DFT results

monoclinic Sr3MgIn2 (P2/m) by r2SCAN => Debye temperature derived from elastic moduli 208.2 K
orthorhombic In2AsSb (Pmc2_1) by r2SCAN => mean atomic volume 31.8 Å3/atom
cubic HfCoNiGa (F-43m), (110) facet, 4.2 Å thick by PBEsol => magnetic moment 0.00 μB/atom
monoclinic Ag2HgGeSSe3 (Cm), (010) facet, 16.6 Å thick by WC (remark: doubtful: it includes the strain energy of another functional's geometry) => specific surface energy 0.42 J/m^2
orthorhombic Zn4Se3Te (Pmm2), neutral missing tellurium atom (v_Te), 32-atom supercell by LDA => calculated largest Eg near the Fermi energy 1.542 eV, calculated energy separation between the highest filled and lowest empty states 1.542 eV
rhombohedral Ba8Sr6Ir (R-3), neutral carbon interstitial (C_i), 30-atom supercell by optPBE-vdW => DOS within ~0.4 eV of EF 1.236 states/eV per atom
ZrCu2Sn (P63/mmc), neutral H interstitial, 32-atom cell, from the pure elements by MACE-MPA-0 (machine-learned potential) => defect formation energy 0.40 eV
orthorhombic cobalt tellurite (CoTeO3) (Pnma), (001) facet, 10.5 Å thick by PBEsol (remark: not the ground state) => magnetic moment 0.60 μB/atom
orthorhombic MnCoGe (Pnma), (010) facet, 3.7 Å thick by HSE06 => DOS within ~0.2 eV of EF 0.245 states/eV per atom, spin polarization P close to the Fermi level 44.72 %, largest local magnetic moment (spin contribution) 4.130 μ_B
monoclinic Sc5InN6 (P2/m), magnesium at the scandium position (Mg_Sc) (site 3 of 3), sublattice concentration 1/10 by PET-OMat-S (machine-learned potential) => substitutional energy 3.13 eV
tetragonal TiV2MoO10 (P4), neutral missing vanadium atom (Va_V), 28-atom simulation cell, with respect to the elemental phases by PBEsol => defect formation energy 10.60 eV
Ta4WSe10, ultrathin sheet by vdW-DF-cx => DOS within ~0.4 eV of EF 0.470 states/eV per atom
tetragonal BeZnSn2As4 (I-4), (100) facet, 14.3 Å thick by r2SCAN => specific surface energy 0.87 J/m^2
orthorhombic BaScAgS2Se (Cmcm), (110) facet, 11.5 Å thick by r2SCAN+rVV10 => specific surface energy 0.62 J/m^2
orthorhombic Nb2Ni2GeSi (Pmc2_1), (010) facet, 14.2 Å thick by PBEsol => DOS within ~0.2 eV of EF 0.774 states/eV per atom
trigonal Zr2TaC2N (P3m1) by HSE12 => DOS within ~0.4 eV of EF 0.209 states/eV per atom
orthorhombic CaCuPtO4 (Imma) by PBEsol+DMFT => largest persistent d-electron local moment in the paramagnet 0.928 μ_B, maximum equal-time d-shell moment 0.974 μ_B
tetragonal Mg3RhCu2 (P4/mmm), (110) facet, 11.1 Å thick by rev-vdW-DF2 => E_vac − EF 4.26 eV
orthorhombic Ca2CoNiN2 (Pmmm), iridium at the cobalt position (Ir_Co), sublattice concentration 1/4 by SevenNet-l3i5 (machine-learned potential) => substitutional energy 0.11 eV
Sb2Te3Se2 (Cm) by r2SCAN+D3(BJ) (remark: doubtful: the cell and its end members may not have kept one structure) => ΔH_mix relative to Sb2Te5 (C2/m) and Sb2Se5 (C2/m) 26.68 meV/atom
rhombohedral Ca4La (R-3m), (11-20) facet, 5.7 Å thick by HSE06 => E_vac − EF 2.83 eV
tetragonal InAl2As2Sb (I-4m2), (100) facet, 4.2 Å thick by PBEsol => IP 5.11 eV
hexagonal Zr6SiSb2 (P-62m) by r2SCAN+SOC (remark: doubtful: it includes the strain energy of another functional's geometry) => formation enthalpy -0.82 eV atom⁻¹
trigonal Y3NiGa3Sn2 (P31m), neutral antisite gallium on the tin sublattice (Ga_Sn), 27-atom supercell by HSE06 => DOS within ~0.4 eV of EF 0.382 states/eV per atom
monoclinic RhNbSe2Te2 (Pm), ultrathin sheet, 2 layers thick by LDA => DOS within ~0.2 eV of EF 0.167 states/eV per atom
half-Heusler MgCuSb, (110) facet, 4.4 Å thick by PBEsol => E_vac − EF 3.78 eV
monoclinic Hf2TiPtS8 (P2/m) by rev-vdW-DF2 => calculated band gap Eg 0.36 eV
monoclinic Ru5Rh2Al7 (P2/m), copper at the rhodium position (Cu_Rh), sublattice concentration 1/4 by r2SCAN => cell length a 6.645 Å, unit-cell parameter b 2.996 Å, lattice parameter c 9.387 Å, average distance from the impurity site to the 8 nearest atoms 2.636 Å, relative change in volume per atom -0.100 %
Ag2Al2S3Se (C2), Cd substituting for Ag, 1 in 8 by HSE06 => calculated largest Eg near the Fermi energy 2.337 eV, calculated energy separation between the highest filled and lowest empty states 0.000 eV
Ga5BAs6 (Cm), neutral Ga vacancy (site 4 of 5), 72-atom cell, from the pure elements by r2SCAN (remark: doubtful) => defect formation energy 3.12 eV
triclinic ZnFePO5 (P-1), arsenic at the phosphorus position (As_P), sublattice concentration 1/4 by LDA => total spin magnetic moment of the cell 0.001 μ_B, largest local magnetic moment (spin contribution) 3.909 μ_B
monoclinic La5YAs6 (C2/m), neutral missing arsenic atom (v_As) (site 1 of 2), 36-atom simulation cell, with respect to the elemental phases by LDA (remark: doubtful: it includes the strain energy of another functional's geometry) => defect formation energy 3.37 eV